| formula | space group | case | method | remark | result |
|---|---|---|---|---|---|
| AlN | F$\bar{4}$3m, #216 | under (111)[11$\bar{2}$] shear, all other stress components relaxed | r²SCAN | - | Al-N bond length (most elongated bond of this type) under a shear strain of 17.5% 1.902 Å; Al-N bond length (most elongated bond of this type) under a shear strain of 21% 1.905 Å; Al-N bond length (most elongated bond of this type) under a shear strain of 24.5% 1.909 Å; Al-N bond length (most elongated bond of this type) under a shear strain of 28% 1.913 Å; Al-N bond length (most elongated bond of this type) under a shear strain of 31.5% 1.917 Å; Al-N bond length (most elongated bond of this type) under a shear strain of 35% 1.921 Å |
| La$_2$O$_3$ (0001) (hexagonal, hydroxylated, 10.0 OH/nm²) | - | reaction O-TiCl3* + H2O → O-TiCl2(OH)* + HCl (co-reactant's ligand exchange; following O-H* + TiCl4 → O-TiCl3* + HCl; the grafted Ti is bonded to one O and two OH of the surface), lateral cell area of 1.20 nm² | HSE06-D3(BJ)//r2SCAN+rVV10 | r2SCAN+rVV10 missed its lab check on barriers; the barrier may be largely the molecule's release from another site | ΔE‡ (from the adsorbed state) 1.03 eV; relative energy of the transition state (zero = separated reactants) 0.06 eV; reverse activation energy from an intermediate 0.88 eV; overall energy barrier including desorption (largest rise from any state to a later one) 1.59 eV |
| amorphous Ga-Zn mixed oxide with a molar Ga-to-Zn ratio of 5:1 | - | Ga atom (bonded to 4 O; 3.82 Å from the defect) at an O vacancy holding two H (charge 0; as two H on metals; the missing O was bonded to 3 Ga; nearest metals Ga at 1.7 Å, Ga at 1.9 Å, Ga at 2.3 Å, Ga at 3.3 Å and Ga at 3.4 Å) | LAK on r2SCAN geometries | such values missed their lab check; a learned potential made the glass | ⁷¹Ga quadrupolar coupling constant C_Q 14.6 MHz |
| Cu(C$_2$H$_5$)* → Cu(C$_2$H$_4$)* + H* on Al/Cu-terminated η2-CuAl(001) (axes b < c < a) | - | - | r2SCAN+rVV10//rev-vdW-DF2 | this method puts whole depositions too far uphill | ΔE$_{rxn}$ (species adsorbed separately) 0.37 eV |
| formation of SiH$_2$Cl* and Cl* from SiH$_2$Cl$_2$* on the Co/Si-terminated CoSi(100) slab at an initial coverage of 13.7 Si* per nm² | - | lateral cell area: 1.17 nm² | RPBE//rev-vdW-DF2 | - | reverse barrier referenced to the products adsorbed separately 2.04 eV; E$_{TS}$ − E(gas-phase reactant) 0.97 eV |
| rhombohedral Sb2Te3 | R-3m | K on Sb's site | r2SCAN+rVV10 | - | nearest-neighbour K–Te distance, charge state -2 3.25 Å; K off-site displacement, q = -2 0.06 Å |
| bare tetragonal SrTiO3(001), TiO2-ended | - | ordered monolayer of the carboxylic acid C19H38O2 (R-COOH → RCOO* + H*, R = octadecyl, H* on a surface anion), 4.95 molecules/nm², 3 per cell | r2SCAN+rVV10 on rev-vdW-DF2 geometries | this kind of calculation missed its lab check; such changes were mostly too negative | surface-dipole contribution to the work function change on coating (vacuum-level step, no band bending) -0.71 eV |
| SiHCl$_3$* on Si-terminated tetragonal MoSi$_2$(112) precovered with 16.9 Si*/nm² | - | lateral cell area: 1.24 nm² | rev-vdW-DF2 | the surface itself rearranges; the layer rearranges into a lower form than its reference; the layer has a lower arrangement that the search missed | total net Bader charge summed over the adsorbate atoms -0.06 e; change in surface work function after adsorption 0.11 eV; highest harmonic vibrational frequency of the adsorbate 2201 cm-1 |